DFT results

CoPtSi2 (space group P4/mmm); PET-OMat-S (machine-learned potential) (remark: doubtful: it relaxed to a cell whose proportions differ from the given one's by over 8%); shear modulus (VRH average) 13.00 GPa; isotropic Young's modulus in the Voigt–Reuss–Hill (VRH) scheme 38.12 GPa; C$_{11}$ 196.0 GPa; C$_{12}$ 176.6 GPa; C$_{13}$ 180.4 GPa; C$_{33}$ 226.6 GPa